Task: estimate the r2SCAN result for NH$_4$Lu$_2$Be$_2$F$_{11}$ (space group P6$_3$).
Answer: ΔE$_f$ -3.02 eV per atom

Task: estimate the r2SCAN+rVV10 result for a trigonal Ti$_3$O(0001)/cubic GaSb(111)A stack (remark: this method failed a lab check: work of separation).
Answer: W$_{sep}$ 2.80 J m-2

Task: estimate the r2SCAN+rVV10 with HSE06 band edges result for cubic BaSnO$_3$(100) contacted by cubic HoTe(100) (remark: this method failed a lab check: a barrier's change between two metals on one substrate; 4f levels left out).
Answer: n-type Schottky barrier 0.396 eV and p-type Schottky barrier 2.19 eV

Task: estimate the r2SCAN+rVV10 result for a fcc Co(100)/tetragonal SnF$_4$(001) stack.
Answer: shortest interatomic distance across the interface 2.11 Å and interface dipole potential step ΔV -2.67 eV

Q: What does r2SCAN+rVV10 give for a hexagonal BeO(10$\bar{1}$0)/trigonal TiS$_2$(0001) stack?
A: The W$_{sep}$ is 0.349 J m-2, the shortest interatomic distance across the interface is 2.87 Å and the interface dipole potential step ΔV is -0.105 eV.

Q: What does r2SCAN give for Ga$_8$Be$_3$GeSi$_2$B$_2$As$_{16}$ (space group P$\bar{4}$)?
A: The mean atomic volume is 20.1 A^3/atom.

Q: What does r2SCAN give for silver containing dissolved potassium at 500 kelvin?
A: The Gibbs energy of GB segregation is -0.813 eV, the minimum segregation energy is -0.980 eV and the ΔV per solute atom is 15.1 Å^3.

Task: estimate the r2SCAN+rVV10 with HSE06 band edges result for HfS2 on MoSSe (remark: this method failed a lab check: barrier for holes).
Answer: valence band offset ΔE$_v$ (positive if lower in HfS$_2$) 1.26 eV

Task: estimate the r2SCAN+rVV10 result for a chalcopyrite AgAlTe$_2$(101)/orthorhombic Ag$_3$PS$_4$(100) stack.
Answer: W$_{sep}$ 0.766 J m-2, shortest interatomic distance across the interface 2.30 Å and interface dipole potential step ΔV 0.213 eV

Q: What does r2SCAN+rVV10 give for a hexagonal Ti(0001)/cubic RbCl(100) stack (remark: this method failed a lab check: work of separation)?
A: The W$_{sep}$ is 0.505 J m-2.

Task: estimate the r2SCAN+rVV10 result for a cubic CuBr(110)/monoclinic BaTi$_2$O$_5$(10$\bar{1}$) stack.
Answer: W$_{sep}$ 0.675 J m-2, shortest interatomic distance across the interface 1.92 Å and interface dipole potential step ΔV 0.258 eV

Q: What does r2SCAN+rVV10 give for Cmce Ga(111) on P42/nmc ZrO2(100)?
A: The shortest interatomic distance across the interface is 1.97 Å and the interface dipole potential step ΔV is 1.58 eV.

Task: estimate the r2SCAN+rVV10 with HSE06 band edges result for cubic ScF$_3$(100) contacted by antiperovskite Ti$_3$AlN(100) (remark: this method failed a lab check: a barrier's change between two metals on one substrate).
Answer: n-type Schottky barrier 2.28 eV and p-type Schottky barrier 6.51 eV

Q: What does r2SCAN+rVV10 give for the Sc(0001)/YOF(0001) interface?
A: The separation between the metal and substrate slabs is 2.19 Å.

Q: What does HSE06 + SOC give for the Si$_{1-x}$Ge$_x$ (x = 0.75)/Si heterojunction grown on Si$_{0.25}$Ge$_{0.75}$(001)?
A: The conduction band offset ΔE$_c$ (positive if lower in Si$_{0.25}$Ge$_{0.75}$) is -0.693 eV, the valence band offset ΔE$_v$ (positive if lower in Si) is 0.395 eV, the calculated band gap E$_g$ of Si$_{0.25}$Ge$_{0.75}$ is 0.925 eV and the calculated band gap E$_g$ of Si is 0.627 eV.

Task: estimate the r2SCAN+rVV10 result for a fluorite CaF$_2$(111)/orthorhombic SiS$_2$(100) stack, coincidence cell 4.
Answer: W$_{sep}$ 0.108 J m-2, shortest interatomic distance across the interface 3.00 Å and interface dipole potential step ΔV -0.0240 eV

Q: What does r2SCAN+rVV10 with HSE06 band edges give for R-3m PtCoO2(01-12) on F-43m BAs(110) (remark: this method failed a lab check: a barrier's change between two metals on one substrate)?
A: The n-type Schottky barrier is 1.25 eV and the p-type Schottky barrier is 0.506 eV.

Q: What does r2SCAN+rVV10 give for orthorhombic beryllium silicon nitride (space group Pna2$_1$)?
A: The ΔE$_f$ is -1.45 eV per atom.

Q: What does r2SCAN+rVV10 with HSE06 band edges give for R-3 ZnSnF6(01-12) on P63/mmc CuAlO2(11-20)?
A: The valence band offset ΔE$_v$ (positive if lower in CuAlO$_2$) is -5.27 eV and the conduction band offset ΔE$_c$ (positive if lower in CuAlO$_2$) is -2.45 eV.

Task: estimate the r2SCAN+rVV10 with HSE06 band edges result for a bilayer with PtSeS on top of HfSeS.
Answer: conduction band offset ΔE$_c$ (positive if lower in HfSeS) 0.129 eV

Task: estimate the r2SCAN+rVV10 result for Pbcn Mo2C(010) on Fm-3m Li3Sb(111).
Answer: shortest interatomic distance across the interface 2.02 Å

Q: What does r2SCAN+rVV10 with HSE06 band edges give for the rock-salt LiI(100)/orthorhombic Li$_2$PdO$_2$(001) interface?
A: The valence band offset ΔE$_v$ (positive if lower in Li$_2$PdO$_2$) is -0.458 eV and the conduction band offset ΔE$_c$ (positive if lower in Li$_2$PdO$_2$) is 1.26 eV.

Q: What does r2SCAN+rVV10 give for a cubic V$_3$Si(110)/cubic SrTiO$_3$(110) stack (remark: this method failed a lab check: work of separation)?
A: The W$_{sep}$ is 2.55 J m-2.

Q: What does r2SCAN+rVV10 with HSE06 band edges give for cubic BeS(111)B contacted by tetragonal Sn(101), coincidence cell 2 (remark: this method failed a lab check: a barrier's change between two metals on one substrate)?
A: The n-type Schottky barrier is 1.95 eV and the p-type Schottky barrier is 2.13 eV.